| Compound | Space group | Case | Theory | Lattice parameter a [angstrom] | Cell parameter along the b axis [angstrom] | Lattice constant c [angstrom] | Doped-site bond distance d_avg, averaged over the 3 nearest neighbours [angstrom] | Volumetric strain based on volume per atom [%] |
|---|---|---|---|---|---|---|---|---|
| ordered InTe0.375Se0.5S0.125 | Pm | I_Te (site 1 of 3), 1 out of 6 | r²SCAN+D3(BJ) | 7.124 | 4.127 | 17.30 | 3.063 | 0.245 |